trigonal silver subfluoride (01-11) grown on cubic tantalum nitride (100) was studied in r²SCAN+rVV10, where its W_sep equals 2.42 J m-2, its closest atomic contact across the interface equals 2.02 Å and its ΔΦ (Ag2F relative to TaN) equals 1.53 eV.